crystal & symmetry & system & method & remark & result \\
\hline
chd adsorbed on Ru(0001) precovered with 1.9 (MeCp) per nm² & - & 1.59 nm² cell, chd: 1,3-cyclohexadiene & optB88-vdW//rev-vdW-DF2 & the same calculation in rev-vdW-DF2 missed its lab check on clean surfaces & adsorption energy (negative if bound) -1.96 eV \\
bimolecular surface step between Mo(acac)* and H* on Mo(111) that yields Mo* + Hacac* & - & Hacac: acetylacetone (enol), acac: acetylacetonate & r2SCAN+rVV10//rev-vdW-DF2 & the same calculation in rev-vdW-DF2 missed its lab check; the saddle is only one stage's, and another may be higher; DFT didn't follow the whole path & activation barrier from the separately adsorbed reactants 2.41 eV \\
α-cristobalite SiO2(101) with 4.9 single silanols per nm² & - & band of the bend of OH bonded to Si (mixed with the Si-O stretch of OH bonded to Si; motion of the slab's own bonds; the higher in wavenumber of 2 such; one mode per cell) at the reacting site before the step O-SiMe3* + AlMe2(OiPr) → O-AlMe(OiPr)* + SiMe4 (earlier: SiMe3(NMe2) binds at O-H and loses NMe2 as HNMe2), 1.6 nm² cell & PBEsol & not checked against measurements & infrared intensity (per cell, field normal to the surface) 5.0 km/mol \\
Co adatom on Ag(110) & - & - & RPBE & the same calculation in r2SCAN+rVV10 missed its lab check on metal adatoms; the adatom is metastable, as it's lower once it enters or rearranges the surface & adsorption energy from the free atom (negative if bound) -2.447 eV \\
the gas-phase ligand exchange Mo(CH2CHCH2)Cp(CO)2 + BCl3 → MoCpCl(CO)2 + BCl2CH2CHCH2 & - & - & ωB97X-D3(BJ) & - & Mo-Cl distance (new bond in the first product) 2.31 Å; Mo-Cl Mayer bond order (new bond in the first product) 0.99; Hirshfeld charge on the Mo in the first product 0.41 e; B-C distance (new bond in the second product) 1.57 Å; B-C Mayer bond order (new bond in the second product) 1.14; Hirshfeld charge on the B in the second product 0.18 e \\
wet-etch reaction in which HF in water breaks the Si-Si bond of silicon modeled as a Si(SiH$_3$)(OH)$_2$-SiH$_3$ cluster & - & microsolvated by 6 extra waters, 1 mol/L etchant, associative route & ωB97M-V/SMD//B3LYP-D4 & this method missed its lab check; no saddle was found, so a constrained structure stands in for it & Gibbs energy of the second transition state relative to the separated reactants (Si-Si breaks, 25 °C) 62.9 kJ/mol \\
the aqueous cleavage of the Si-C bond of Si(CH3)(OH)2-CH3 (a cluster model of a low-k organosilicate) by HF & - & 3 further explicit waters, etchant at 1 mol/L, dissociative path & LC-ωPBE-D3(BJ)/SMD//B3LYP-D4 & this method missed its lab check & Gibbs energy barrier at 25 °C (largest rise from the reactants or any minimum reached first) 167.7 kJ/mol; log10 of the Eyring rate per bond in s⁻¹ (25 °C, 1 mol/L of etchant) -16.6 \\
hexafluorobutadiene adsorbed on Ge(100)-(2×1), with one Cl on each dimer atom & - & coverage 0.78 per nm², intact & r2SCAN+rVV10 & - & deformation energy of the surface 0.00 eV; deformation energy of the adsorbate 0.00 eV; interaction energy of the deformed adsorbate and surface -0.34 eV; nonlocal dispersion term of the adsorption energy -0.23 eV \\
SnF$_4$(s) & I4/mmm & etch reaction SnF4(s) + 4 H2(g) → SnH4(g) + 4 HF(g) & rev-vdW-DF2//r2SCAN+rVV10 & only r2SCAN+rVV10 has a lab check's verdict & overall reaction energy per atom removed 2.86 eV \\
gaseous GeMeF2 & - & name: difluoro(methyl)germanium & binary-encounter-Bethe (BEB) theory on Hartree-Fock orbitals with an ωB97M-V threshold & this method missed its lab check & peak total electron-impact ionization cross section 7.25 Å² \\
amorphous indium gallium oxide with an atomic In:Ga ratio of 1:2 & - & Ga atom (bonded to 5 O; 3.22 Å from the defect) at interstitial H (charge -1; as H on metal; nearest metals Ga at 1.6 Å, Ga at 1.8 Å, Ga at 2.9 Å, Ga at 3.1 Å and In at 3.2 Å) & r2SCAN & such values missed their lab check; a learned potential made the glass; usually not the lowest form at this charge; includes a lasting rearrangement of the glass & quadrupole coupling C_Q of ⁷¹Ga 9.0 MHz; field-gradient asymmetry η 0.79 \\
polar orthorhombic (Pca21) Hf0.5Zr0.5O2 with Gd on 6.25% of the cation sites, Ge on 3.12% of the cation sites and compensating vacancies on 1.56% of the O sites & - & stress-free, one quasi-random Zr15Hf14Gd2GeO63 cell, single domain, axis 1 the long one and 3 along the polarization as counted from fluorite & r2SCAN+rVV10 & functionals disagree widely & clamped-ion piezoelectric constant e33 0.58 C/m²; internal-strain part of the piezoelectric constant e33 -1.73 C/m² \\
Sc–CHMe2 bond dissociation in gas-phase Sc(CHMe2)Cl$_2$, giving ScCl$_2$ + CHMe2 & - & - & ωB97M-V//ωB97X-D3(BJ) & not checked against measurements; unsure, as CCSD(T) disagrees & bond dissociation energy at 0 K 2.65 eV \\
second intermediate in the aqueous oxidation of the Si-H bond of Si(OH)-H on an edge of a ten-atom cage cut from silicon and capped with H, as on a (100) face (a cluster model of silicon) by H2O2 with HCl & - & 3 further explicit waters, etchant at 1 mol/L, its parts already together, multistep oxidation; at this point: adduct & ωB97M-V/SMD//B3LYP-D4 & - & Si-H Wiberg bond order (bond to the leaving group) 0.92; intrinsic atomic orbital charge on the central Si 0.66 e; intrinsic atomic orbital charge on the leaving H -0.13 e \\
inward diffusion of B at the W(100) surface & - & 1.2 B atoms/nm², from its most stable site on the surface to that up to 2.15 Å deep & r2SCAN+rVV10 + harmonic transition-state theory on rescaled rev-vdW-DF2 geometries and vibrations & not checked against measurements; the saddle leads to a state with a displaced host atom & log10 of the rate constant in s⁻¹ (200 °C) -14.0; log10 of the rate constant in s⁻¹ (300 °C) -9.2; log10 of the rate constant in s⁻¹ (400 °C) -5.8 \\
single adsorbed titanium atom on (100)-oriented copper strained 1.5% in biaxial tension & - & - & transition-state theory on r2SCAN+rVV10 & not checked against measurements & rate per path of hopping in the easiest direction (25 °C) 700000 s⁻¹; rate per path of hopping in the easiest direction (100 °C) 1.6e+07 s⁻¹; rate per path of hopping in the easiest direction (250 °C) 5.3e+08 s⁻¹; rate per path of hopping in the easiest direction (400 °C) 3.7e+09 s⁻¹ \\
3R-like WGe$_2$N$_4$ homobilayer with the stacking sequence AbBcBbA BcCaCcB & - & bottom-up stacking notation, uppercase anions & rev-vdW-DF2 & not checked against measurements & interlayer spacing between the facing atomic planes 2.888 Å; electrostatic potential step (vacuum above minus below) 109.2 mV; interlayer shear mode of rigid layers 14.2 cm-1; interlayer breathing mode of rigid layers 23.6 cm-1; mean electrostatic potential at the upper layer's atoms minus the lower's 107.6 mV \\
InAl$_3$P$_4$ & P-43m & Ba substituting for In (Ba$_{\mathrm{In}}$), ordered alloy & HSE06 & a charge may not be stable; the host's gap may be too narrow; not checked against measurements & transition level above valence band (+1/0) 0.78 eV; transition level below conduction band (+1/0) 1.62 eV; transition level above valence band (0/-1) 0.99 eV; transition level below conduction band (0/-1) 1.42 eV \\
TaSi$_2$ & P6$_2$22 & C40 phase, under uniaxial tensile stress along [10-10] & r2SCAN & this method missed its lab check & ideal tensile strength (first peak of the true stress) 25.6 GPa; ratio of the ideal strength to the Young's modulus 0.072 \\
cubic Y2O3 & Ia-3 & Ge on Y's site next to N on O's site, charge +1, spin 1/2, on the Y site with 6 O at a mean 2.28 Å, about C1 symmetry, nucleus: Y with 5 O at 2.18 to 2.34 Å and 1 N at 2.61 Å, 2.61 Å from the atom with the most spin & PBEsol on HSE06 geometries & - & net spin on the atom (in its Voronoi cell) 0.011 electrons \\
bare, unpassivated amorphous HfO$_2$ & - & S atom (in SH; bonded to H, and to Hf of the surface; accepting an H bond from O) of reacted H2S (split into SH (on Hf) and H (on O)), 0.84 nm⁻² coverage & PBEsol ΔSCF on r2SCAN+rVV10 geometries & its lab check passed, but had no case like this; one small patch, and a learned potential made the glass; other products may be lower & core-level S 2p3/2 binding energy (from the vacuum level of the adsorbate-free surface, calibrated to one measured line) 166.98 eV \\
MgSiO$_3$ in non-crystalline form & - & one Ne atom, lowest-energy site in one cell, centered 2.62 Å from the nearest atom of the pristine glass, shortest contact Ne–O 2.71 Å & PBE0-D3(BJ) on r2SCAN+rVV10 geometries & not checked against measurements; a learned potential made the glass & solution energy (from the free gas, negative if bound) 0.11 eV \\
heavily sulfur-doped GaAlAs$_2$ (P-4m2) with 6.25% arsenic-site substitution (1.4×10²¹ cm⁻³) & - & ordered alloy supercell, periodic charge-neutral doping, pristine r2SCAN lattice constants, SOC not included & LAK on r2SCAN geometries & the same calculation in HSE06 missed its lab check & rise of the absorption edge (undoped host with as many electrons in rigid bands) 0.372 eV; optical effective mass (undoped host with as many electrons in rigid bands) 0.386 m_e; unscreened plasma energy (undoped host with as many electrons in rigid bands) 2.21 eV \\
gas-phase silylation Pt(MeCp)(CH3)3 + SiHCl3 → Pt(SiCl3)(MeCp)(CH3)2 + CH4 & - & - & r2SCAN-D4//ωB97X-D3(BJ) & not checked against measurements & reaction enthalpy at 298 K -152.3 kJ/mol \\
Si-I & - & interstitial F adjacent to interstitial O (F$_{\mathrm{i}}$–O$_{\mathrm{i}}$), total magnetic moment 0 μB for q = +1 and 1 μB for q = 0 & DD-r2SCAN & one charge is never the lowest (negative U) & mass-weighted displacement ΔQ between the charge states (+1/0) 2.92 amu^½ Å; largest displacement of an atom between the charge states (+1/0) 0.44 Å \\
zincblende ZnSe & F-43m & In substituting for Zn adjacent to a Se-site vacancy (In$_{\mathrm{Zn}}$–V$_{\mathrm{Se}}$), charge -1, atom: Se with 3 Zn at 2.44 to 2.45 Å and 1 In at 2.79 Å, 2.5 Å from the defect & HSE06 ΔSCF on r2SCAN geometries & such values missed their lab check, which had only other elements & core-level Se 3d binding-energy shift (relative to the perfect crystal) -0.57 eV \\
amorphous In-Ga-Zn oxide (In:Ga:Zn = 2:1:1) & - & H atom (neighbours Ga at 1.57 Å (which has 3 O), Ga at 1.99 Å (4 O); nearest O at 2.46 and 2.49 Å) at an O vacancy with one H 2.4 Å away (charge 0; as H on metal; the missing O was bonded to 1 In and 2 Ga; the metals nearest to the vacant site are In at 1.8 Å, In at 2.4 Å, Ga at 2.6 Å, Zn at 3.0 Å and Ga at 3.5 Å) & LAK on r2SCAN geometries & a learned potential made the glass; this form is never the stable one in HSE06 & net s spin on the atom (in its PAW sphere) 0.011 electrons \\
gaseous PH(NHMe)2 & - & name: bis(methylamino)phosphine & G0W0@ωB97X-D3(BJ)//ωB97X-D3(BJ) & not checked against measurements & binding energy of occupied level 13 (counted from the highest, with levels of like energy grouped) 21.9 eV; binding energy of occupied level 14 (counted from the highest, with levels of like energy grouped) 22.5 eV; binding energy of occupied level 15 (counted from the highest, with levels of like energy grouped) 27.3 eV; binding energy of occupied level 16 (counted from the highest, with levels of like energy grouped) 28.0 eV \\
Co adatom on Nb(100) & - & - & PBEsol & the same calculation in r2SCAN+rVV10 missed its lab check on barriers & hopping diffusion barrier in the easiest direction 0.989 eV; barrier for exchange with a surface atom 1.289 eV \\
Al$_3$O$_3$N in non-crystalline form & - & one triplet O2 molecule, at one cell's bottleneck, in a ring of 5 Al and 5 O atoms, centred 1.22 Å from the nearest atom of the undisturbed glass, closest contact O to O 1.98 Å & r2SCAN+rVV10 & not checked against measurements; a learned potential made the glass; bonds of the glass change; the search can miss sites where the gas takes an electron or reacts; for the intact gas, which may also react with the glass; the gas is partly an ion, which semilocal DFT favours; some of the gas's spin passes to the glass; a lower path may be missing & barrier to permeation (highest point of the easiest path through the glass, relative to the free gas) 5.18 eV; barrier to diffusion (highest point of the easiest path through the glass, relative to the lowest site) 4.20 eV; zero-point correction to the barrier to permeation 0.06 eV \\
Al-substituted wurtzite ZnO (cation-site fraction 4.17%) with compensating cation vacancies (cation-site fraction 2.08%) & - & cell and ions relaxed to zero stress, single Zn$_{45}$Al$_2$O$_{48}$ SQS cell & r2SCAN+rVV10 & - & lattice constant a 3.218 Å; lattice constant c 5.180 Å \\
subsurface interstitial O under the Pd(111) surface & - & the most weakly bound atom of an adsorbed layer of 5.0 O atoms/nm² (3 per cell), with the others left on the surface, most stable site up to 2.15 Å deep & RPBE on rescaled rev-vdW-DF2 geometries & the same calculation in rev-vdW-DF2 missed its lab check on pure metals & energy relative to O on the surface 0.95 eV \\